First-principles data

According to HSE06 with r2SCAN's spin-orbit shift, a MoxW1−xSe2 (x = 0.25)/PtSeS heterobilayer has a theoretical Eg(bottom layer) of 2.11 eV and a theoretical Eg(top layer) of 1.74 eV. According to HSE06 with r2SCAN's spin-orbit shift, Mo0.25W0.75Se2 on InSe has a theoretical Eg(bottom layer) of 2.39 eV and a theoretical Eg(top layer) of 1.74 eV. At the HSE06 with r2SCAN's spin-orbit shift level, PtS2 on WSe2 shows a theoretical Eg(bottom layer) of 1.72 eV and a theoretical Eg(top layer) of 2.62 eV. According to HSE06 with r2SCAN's spin-orbit shift, CaFI on CdI2 has a theoretical Eg(bottom layer) of 3.12 eV and a theoretical Eg(top layer) of 5.25 eV.